Formula & Symmetry & Functional & Majority-minus-minority spin polarisation of the current [%] & Minimum plasma frequency over all directions [eV] & Maximum plasma frequency over all directions [eV] & ρλ product [10⁻¹⁶ Ω m²] & ρλ along the best axis [10⁻¹⁶ Ω m²] & Resistivity–mean free path product along the least favorable axis [10⁻¹⁶ Ω m²] \\
\hline
Ir$_2$Ru$_3$V & #63 & r²SCAN & 0.00 & 3.83 & 4.77 & 11.4 & 10.0 & 15.7 \\